Formula & Case & Functional & Mean Born charge of strontium [e] & Mean Born charge of zirconium [e] & Mean Born charge of oxygen [e] \\
\hline
tetragonal (P42/nmc) ZrO2 with Sr on 3.12% of the cation sites and compensating vacancies on 1.56% of the O sites & clamped to the polar phase's (111) plane at -1% biaxial strain, in its own lowest orientation, one quasi-random Zr31SrO63 cell & r2SCAN+rVV10 & 2.63 & 5.42 & -2.71 \\